Calculated properties

Calculations on the (101̄0) facet of hexagonal cadmium sulfide (film 14.6 angstroms in thickness) with MACE-MPA-0 (machine-learned potential) yield a γ_surf of 0.30 J m⁻².